DFT results

formula, system, theory, remark, result
low quartz (SiO₂), "P_O center, total magnetic moment 1 μB for q = +4 and 0 μB for q = +3, metastable configuration at q = +3", HISS, it has rearranged away from the named sites; one charge is never the lowest (negative U); a lower electronic state was found; an unsure charge correction; this method missed its lab check, transition level above valence band (+4/+3) 3.99 eV; transition level below conduction band (+4/+3) 4.98 eV
amorphous hydrogenated silicon carbonitride (a-SiCN:H) containing 39 at.% hydrogen (Si₃₆N₂₂C₂₈H₅₄ model), "reaction Si-CH3 + HBr → Si-Br + CH4 of one molecule with one Si-CH3 bond, pre-reaction complex at one 1.87 Å Si–C bond chosen for a low-energy transition state, attacked Si bonded to 1 N and 3 C, leaving C bonded to 3 H and 1 Si at 111°, 111° and 112° to that bond", r²SCAN+rVV10, the glass is a bond-switching model, Bader charge of the attacked Si 2.87 e; Bader charge of the leaving C -0.65 e; Bader charge of the molecule's Br -0.12 e; Bader charge of the transferred H 0.13 e
gas-phase dissociation InMe2 → InMe + CH3, -, ωB97M-V//ωB97X-D3(BJ), not checked against measurements, bond dissociation energy at 0 K 1.12 eV
adsorbate-free β-Si₃N₄(0001), "Cl atom (in Cl3Si; bonded to Si; one of 2 alike) of reacted SiCl4 (split into Cl3Si (on N and Si) and Cl (on Si)), adsorbed at a surface density of 0.67 × 10¹⁴ per cm²", PBEsol ΔSCF on r²SCAN+rVV10 geometries, "its lab check passed, but had no case like this; the surface is metastable, as it has a lower form; other products may be lower", "core-level Cl 2p3/2 binding energy (from the vacuum level of the adsorbate-free surface, calibrated to one measured line) 205.61 eV"
gas-phase dissociative ionization e⁻ + HfCp(NMe2)3 → HfCp(NMe2)2 + NMe2⁺ + 2 e⁻, -, ωB97M-V//ωB97X-D3(BJ), "not checked against measurements; a ground state's spin is unsure; the ion is taken intact, though it has a lower isomer", thermochemical threshold energy at 0 K 12.74 eV
gas-phase reaction Si(NHMe)(NMe2)3 → Si(NMe2)3 + NHMe, -, r²SCAN-D4//PBE0-D3(BJ), not checked against measurements, bond dissociation enthalpy at 298 K 399.0 kJ/mol
(0001)-oriented α-Al₂O₃ with a hydroxylated surface (15.3 bridging OH sites/nm²), "ordered monolayer of the silanetriol C11H26O4Si (O-H* + R-Si(OH)3 → O-Si(OH)2R* + H2O, R = 11-hydroxyundecyl)", optB88-vdW on rev-vdW-DF2 geometries, this kind of calculation missed its lab check; the silanes aren't cross-linked, packing density with the lowest energy per molecule (out of 3.41 and 5.11) 3.41 molecules/nm²
an adlayer of Al(CH3) on Al/Sc-terminated Al3Sc(111), 1.16 nm² cell, rev-vdW-DF2, "at best metastable in rev-vdW-DF2; a forced packing, past saturation", work function (11.2 per nm²) 4.49 eV